First-principles data

HSE06 on r2SCAN geometries predicts that an O atom (neighbours Zn at 2.10 Å (which has 4 O), In at 2.11 Å (6 O), In at 2.11 Å (5 O); 2.42 Å from the defect) at interstitial H (charge 0; as H on metal; nearest metals Zn at 1.7 Å, Zn at 2.0 Å, In at 2.9 Å, In at 3.0 Å and In at 3.2 Å) in amorphous mixed oxide of indium, gallium and zinc in the atomic proportions 3:1:1 (remark: a learned potential made the glass; the structure isn't a minimum in HSE06; this form is never the stable one in HSE06) has a net s spin on the atom (in its PAW sphere) of 0.005 electrons and a net p spin on the atom (in its PAW sphere) of 0.132 electrons.
HSE06 on r2SCAN geometries gives an In atom (neighbours O at 2.07, 2.08, 2.14, 2.27 and 2.29 Å; nearest metal Ga at 3.00 Å; 5.42 Å from the defect) at an O vacancy (charge +1; the missing O was bonded to 2 In, 1 Ga and 1 Zn; nearest metals Ga at 1.8 Å, Zn at 1.9 Å, In at 2.7 Å, In at 2.8 Å and Zn at 3.3 Å) in amorphous mixed oxide of indium, gallium and zinc in the atomic proportions 2:1:2 (remark: a learned potential made the glass; this form is never the stable one in HSE06) a net s spin on the atom (in its PAW sphere) of 0.001 electrons, a net p spin on the atom (in its PAW sphere) of 0.000 electrons and a net d spin on the atom (in its PAW sphere) of 0.000 electrons.
LAK on r2SCAN geometries gives an In atom (neighbours O at 2.03, 2.07, 2.09, 2.25 and 2.34 Å; nearest metal Ga at 3.22 Å; 5.47 Å from the defect) at an O vacancy holding one H (charge 0; as H on metal; the missing O was bonded to 1 Ga and 2 Zn; nearest metals Ga at 1.7 Å, Zn at 2.1 Å, In at 2.6 Å, Zn at 3.0 Å and Zn at 3.4 Å) in InGaZnO4 in the amorphous state (remark: a learned potential made the glass; this form is never the stable one in HSE06) a net s spin on the atom (in its PAW sphere) of 0.004 electrons, a net p spin on the atom (in its PAW sphere) of 0.002 electrons and a net d spin on the atom (in its PAW sphere) of 0.000 electrons.
LAK on r2SCAN geometries gives an H atom (neighbours Ga at 1.56 Å (which has 3 O), Zn at 1.98 Å (4 O), Zn at 2.03 Å (4 O); nearest O at 2.36 and 2.45 Å) at an O vacancy holding one H (charge 0; as H on metal; the missing O was bonded to 2 Ga and 2 Zn; nearest metals Zn at 1.8 Å, Ga at 1.9 Å, Zn at 2.2 Å, Ga at 2.3 Å and Ga at 3.2 Å) in amorphous Ga-Zn oxide (Ga:Zn = 5:1) (remark: a learned potential made the glass; this form is never the stable one in HSE06) a net s spin on the atom (in its PAW sphere) of 0.003 electrons.
r2SCAN gives a Zn atom (neighbours O at 1.89, 1.89, 2.15 and 2.32 Å; nearest metal Ga at 2.79 Å; 4.29 Å from the defect) at an O vacancy (charge +1; the missing O was bonded to 1 In and 2 Ga; nearest metals Ga at 1.7 Å, Ga at 2.2 Å, In at 2.5 Å, Ga at 3.1 Å and Ga at 3.4 Å) in amorphous mixed oxide of indium, gallium and zinc in the atomic proportions 1:4:1 (remark: a learned potential made the glass; this form is never the stable one in HSE06) a net s spin on the atom (in its PAW sphere) of 0.003 electrons, a net p spin on the atom (in its PAW sphere) of 0.001 electrons and a net d spin on the atom (in its PAW sphere) of 0.001 electrons.
r2SCAN predicts that an In atom (neighbours O at 2.09, 2.13, 2.16, 2.17 and 2.29 Å; nearest metal Zn at 3.00 Å; 2.59 Å from the defect) at an O vacancy (charge +1; the missing O was bonded to 1 In and 3 Zn; nearest metals Zn at 1.8 Å, Zn at 2.0 Å, Zn at 2.4 Å, In at 2.6 Å and Zn at 3.1 Å) in indium zinc oxide (amorphous, 1 In per 3 Zn) (remark: a learned potential made the glass; it may ionize in a larger cell; this form is never the stable one in HSE06) has a net s spin on the atom (in its PAW sphere) of 0.003 electrons, a net p spin on the atom (in its PAW sphere) of 0.000 electrons and a net d spin on the atom (in its PAW sphere) of 0.002 electrons.
r2SCAN gives an O atom (neighbours Zn at 2.00 Å (which has 4 O), In at 2.12 Å (5 O), In at 2.16 Å (4 O), Zn at 2.49 Å (5 O); 2.7 Å from the defect) at an O vacancy (charge +1; the missing O was bonded to 3 In and 1 Zn; nearest metals Zn at 1.7 Å, In at 2.1 Å, In at 2.4 Å, In at 2.7 Å and In at 3.4 Å) in amorphous mixed oxide of indium, gallium and zinc in the atomic proportions 3:1:2 (remark: a learned potential made the glass; it may ionize in a larger cell; this form is never the stable one in HSE06) a net s spin on the atom (in its PAW sphere) of 0.007 electrons and a net p spin on the atom (in its PAW sphere) of 0.083 electrons.
HSE06 on r2SCAN geometries gives a Ga atom (neighbours O at 1.82, 1.84, 1.89 and 1.91 Å; nearest metal Ga at 2.82 Å; 5.13 Å from the defect) at an O vacancy holding one H (charge 0; as H on metal; the missing O was bonded to 3 Ga; nearest metals Ga at 1.9 Å, Ga at 2.0 Å, Ga at 2.4 Å, Ga at 3.4 Å and Ga at 3.6 Å) in amorphous Ga2O3 (remark: a learned potential made the glass; it may ionize in a larger cell; this form is never the stable one in HSE06) a net s spin on the atom (in its PAW sphere) of 0.006 electrons, a net p spin on the atom (in its PAW sphere) of 0.001 electrons and a net d spin on the atom (in its PAW sphere) of 0.000 electrons.
r2SCAN gives an In atom (neighbours O at 2.18, 2.19, 2.20, 2.21, 2.24 and 2.31 Å; nearest metal In at 3.27 Å; 4.57 Å from the defect) at an O vacancy holding two H (charge +1; as one H on metal and a hydroxyl; the missing O was bonded to 2 Ga and 2 Zn; nearest metals Zn at 1.7 Å, Ga at 1.9 Å, Ga at 2.3 Å, Zn at 2.5 Å and Ga at 3.4 Å) in amorphous mixed oxide of indium, gallium and zinc in the atomic proportions 1:3:2 (remark: a learned potential made the glass; it may ionize in a larger cell; this form is never the stable one in HSE06) a net s spin on the atom (in its PAW sphere) of 0.010 electrons, a net p spin on the atom (in its PAW sphere) of 0.002 electrons and a net d spin on the atom (in its PAW sphere) of 0.001 electrons.
LAK on r2SCAN geometries gives an H atom (neighbours Zn at 1.74 Å (which has 4 O); nearest O at 2.26 and 2.46 Å) at interstitial H (charge 0; as H on metal; nearest metals Zn at 1.7 Å, In at 2.5 Å, Zn at 3.1 Å, In at 3.1 Å and In at 3.3 Å) in amorphous mixed oxide of indium, gallium and zinc in the atomic proportions 5:1:6 (remark: a learned potential made the glass; the structure isn't a minimum in HSE06; this form is never the stable one in HSE06) a net s spin on the atom (in its PAW sphere) of 0.209 electrons.
r2SCAN predicts that a Ga atom (neighbours O at 1.82, 1.83, 1.91 and 2.21 Å; nearest metal Zn at 3.02 Å; 1.85 Å from the defect) at an O vacancy (charge +1; the missing O was bonded to 1 Ga and 2 Zn; nearest metals Zn at 1.8 Å, Ga at 1.8 Å, Ga at 2.8 Å, Zn at 2.9 Å and Zn at 3.4 Å) in amorphous mixed oxide of indium, gallium and zinc in the atomic proportions 1:3:6 (remark: a learned potential made the glass; it may ionize in a larger cell; this form is never the stable one in HSE06) has a net s spin on the atom (in its PAW sphere) of 0.043 electrons, a net p spin on the atom (in its PAW sphere) of 0.050 electrons and a net d spin on the atom (in its PAW sphere) of 0.007 electrons.
LAK on r2SCAN geometries predicts that an In atom (neighbours O at 2.09, 2.17, 2.18, 2.22, 2.23 and 2.30 Å; nearest metal In at 3.22 Å; 7.03 Å from the defect) at an O vacancy holding one H (charge 0; as H on metal; the missing O was bonded to 2 In and 2 Ga; nearest metals Ga at 2.0 Å, In at 2.3 Å, Ga at 2.4 Å, In at 2.4 Å and Ga at 3.4 Å) in amorphous In-Ga oxide (In:Ga = 3:1) (remark: a learned potential made the glass; it may ionize in a larger cell; this form is never the stable one in HSE06) has a net s spin on the atom (in its PAW sphere) of 0.002 electrons, a net p spin on the atom (in its PAW sphere) of 0.000 electrons and a net d spin on the atom (in its PAW sphere) of 0.000 electrons.
LAK on r2SCAN geometries gives an O atom (neighbours Zn at 1.94 Å (which has 3 O), Zn at 1.98 Å (4 O), Zn at 2.01 Å (4 O), Zn at 2.04 Å (4 O); 2.43 Å from the defect) at an O vacancy holding two H (charge +1; as two H on metals; the missing O was bonded to 2 Ga and 1 Zn; nearest metals Ga at 1.7 Å, Zn at 1.8 Å, Ga at 2.9 Å, Zn at 3.5 Å and Zn at 3.5 Å) in gallium zinc oxide (amorphous, 1 Ga per 5 Zn) (remark: a learned potential made the glass; this form is never the stable one in HSE06) a net s spin on the atom (in its PAW sphere) of 0.005 electrons and a net p spin on the atom (in its PAW sphere) of 0.116 electrons.
r2SCAN predicts that a Ga atom (neighbours O at 1.82, 1.85 and 1.87 Å; nearest metal In at 3.10 Å; 1.72 Å from the defect) with the most spin in its sphere at an O vacancy (charge +1; the missing O was bonded to 1 In, 1 Ga and 1 Zn; nearest metals Ga at 1.7 Å, In at 2.3 Å, Zn at 2.4 Å, In at 2.9 Å and Zn at 3.2 Å) in amorphous mixed oxide of indium, gallium and zinc in the atomic proportions 4:2:3 (remark: a learned potential made the glass; it may ionize in a larger cell; this form is never the stable one in HSE06) has a net s spin on the atom (in its PAW sphere) of 0.088 electrons, a net p spin on the atom (in its PAW sphere) of 0.092 electrons and a net d spin on the atom (in its PAW sphere) of 0.007 electrons.
r2SCAN gives a Ga atom (neighbours O at 1.78, 1.84 and 1.91 Å; nearest metal In at 3.01 Å; 2.72 Å from the defect) with the most spin in its sphere at an O vacancy (charge +1; the missing O was bonded to 2 In, 1 Ga and 1 Zn; nearest metals In at 2.4 Å, In at 2.4 Å, Zn at 2.5 Å, Ga at 2.7 Å and Ga at 3.2 Å) in amorphous mixed oxide of indium, gallium and zinc in the atomic proportions 2:1:3 (remark: a learned potential made the glass; it may ionize in a larger cell; this form is never the stable one in HSE06) a net s spin on the atom (in its PAW sphere) of 0.044 electrons, a net p spin on the atom (in its PAW sphere) of 0.059 electrons and a net d spin on the atom (in its PAW sphere) of 0.017 electrons.
HSE06 on r2SCAN geometries predicts that a Ga atom (neighbours O at 1.83, 1.83, 1.84, 1.96 and 2.25 Å; nearest metal In at 2.95 Å; 3.95 Å from the defect) at interstitial H (charge 0; as H on metal; nearest metals In at 1.9 Å, Ga at 2.3 Å, In at 2.5 Å, Ga at 2.9 Å and In at 3.1 Å) in indium gallium oxide (amorphous, 1 In per 1 Ga) (remark: a learned potential made the glass; the structure isn't a minimum in HSE06; this form is never the stable one in HSE06) has a net s spin on the atom (in its PAW sphere) of -0.002 electrons, a net p spin on the atom (in its PAW sphere) of 0.001 electrons and a net d spin on the atom (in its PAW sphere) of 0.002 electrons.
HSE06 on r2SCAN geometries predicts that a Zn atom (neighbours O at 2.02, 2.02, 2.02 and 2.02 Å; nearest metal Zn at 2.83 Å; 4.18 Å from the defect) at interstitial H (charge 0; as H on metal; nearest metals Zn at 1.8 Å, Zn at 1.9 Å, Zn at 2.9 Å, Zn at 2.9 Å and Ga at 3.2 Å) in amorphous mixed oxide of indium, gallium and zinc in the atomic proportions 1:1:4 (remark: a learned potential made the glass; this form is never the stable one in HSE06) has a net s spin on the atom (in its PAW sphere) of -0.001 electrons, a net p spin on the atom (in its PAW sphere) of -0.001 electrons and a net d spin on the atom (in its PAW sphere) of 0.002 electrons.
r2SCAN gives an In atom (neighbours O at 2.08, 2.12, 2.14, 2.17 and 2.18 Å; nearest metal Zn at 3.05 Å; 5.16 Å from the defect) at an O vacancy (charge +1; the missing O was bonded to 3 Zn; nearest metals Zn at 1.7 Å, Zn at 1.8 Å, Zn at 2.1 Å, Zn at 2.9 Å and Zn at 3.2 Å) in indium zinc oxide (amorphous, 1 In per 2 Zn) (remark: a learned potential made the glass; it may ionize in a larger cell; this form is never the stable one in HSE06) a net s spin on the atom (in its PAW sphere) of 0.003 electrons, a net p spin on the atom (in its PAW sphere) of 0.003 electrons and a net d spin on the atom (in its PAW sphere) of 0.001 electrons.
LAK on r2SCAN geometries predicts that an In atom (neighbours O at 2.11, 2.12, 2.12 and 2.30 Å; nearest metal Ga at 2.88 Å; 3.34 Å from the defect) at an O vacancy holding one H (charge 0; as H on metal; the missing O was bonded to 1 In and 2 Ga; nearest metals Ga at 1.6 Å, Ga at 1.7 Å, In at 2.9 Å, Ga at 3.1 Å and Ga at 3.2 Å) in indium gallium oxide (amorphous, 1 In per 2 Ga) (remark: a learned potential made the glass; this form is never the stable one in HSE06) has a net s spin on the atom (in its PAW sphere) of 0.042 electrons, a net p spin on the atom (in its PAW sphere) of 0.056 electrons and a net d spin on the atom (in its PAW sphere) of 0.015 electrons.
LAK on r2SCAN geometries gives an O atom (neighbours Ga at 1.85 Å (which has 5 O), Zn at 2.01 Å (5 O), In at 2.20 Å (5 O), In at 2.26 Å (6 O); 2.84 Å from the defect) at an O vacancy (charge +1; the missing O was bonded to 2 In and 2 Ga; nearest metals Ga at 1.9 Å, In at 2.0 Å, In at 2.6 Å, Ga at 2.7 Å and Zn at 3.0 Å) in amorphous In-Ga-Zn oxide (In:Ga:Zn = 2:3:1) (remark: a learned potential made the glass; this form is never the stable one in HSE06) a net s spin on the atom (in its PAW sphere) of 0.005 electrons and a net p spin on the atom (in its PAW sphere) of 0.057 electrons.
LAK on r2SCAN geometries gives an O atom (neighbours Ga at 1.80 Å (which has 3 O), Ga at 1.80 Å (4 O); 2.93 Å from the defect) at an O vacancy (charge +1; the missing O was bonded to 3 Ga; nearest metals Ga at 1.8 Å, Ga at 1.8 Å, Ga at 2.4 Å, Ga at 3.3 Å and Zn at 3.4 Å) in amorphous mixed oxide of indium, gallium and zinc in the atomic proportions 1:2:1 (remark: a learned potential made the glass; this form is never the stable one in HSE06) a net s spin on the atom (in its PAW sphere) of 0.006 electrons and a net p spin on the atom (in its PAW sphere) of 0.105 electrons.
r2SCAN gives an In atom (neighbours O at 2.13, 2.14, 2.30, 2.33 and 2.35 Å; nearest metal Zn at 2.92 Å; 2.11 Å from the defect) with the most spin in its sphere at an O vacancy (charge +1; the missing O was bonded to 2 In and 2 Zn; nearest metals Zn at 2.0 Å, In at 2.1 Å, In at 2.3 Å, Zn at 2.4 Å and In at 3.2 Å) in amorphous In-Ga-Zn oxide (In:Ga:Zn = 1:1:2) (remark: a learned potential made the glass; this form is never the stable one in HSE06) a net s spin on the atom (in its PAW sphere) of 0.075 electrons, a net p spin on the atom (in its PAW sphere) of 0.047 electrons and a net d spin on the atom (in its PAW sphere) of 0.004 electrons.
LAK on r2SCAN geometries gives a Ga atom (neighbours O at 1.80, 1.83, 1.88 and 1.89 Å; nearest metal Ga at 3.05 Å; 4.66 Å from the defect) at an O vacancy (charge +1; the missing O was bonded to 3 Ga; nearest metals Ga at 1.8 Å, Ga at 1.8 Å, Ga at 2.1 Å, Ga at 3.6 Å and Ga at 3.7 Å) in indium gallium oxide (amorphous, 1 In per 5 Ga) (remark: a learned potential made the glass; this form is never the stable one in HSE06) a net s spin on the atom (in its PAW sphere) of 0.004 electrons, a net p spin on the atom (in its PAW sphere) of 0.003 electrons and a net d spin on the atom (in its PAW sphere) of 0.001 electrons.
r2SCAN predicts that an O atom (neighbours Ga at 1.85 Å (which has 3 O), Ga at 1.87 Å (4 O), Ga at 1.99 Å (5 O); 3.48 Å from the defect) at an O vacancy (charge +1; the missing O was bonded to 2 Ga and 1 Zn; nearest metals Ga at 1.8 Å, Zn at 2.4 Å, Ga at 3.0 Å, Ga at 3.1 Å and Ga at 3.2 Å) in gallium zinc oxide (amorphous, 2 Ga per 1 Zn) (remark: a learned potential made the glass; this form is never the stable one in HSE06) has a net s spin on the atom (in its PAW sphere) of 0.006 electrons and a net p spin on the atom (in its PAW sphere) of 0.048 electrons.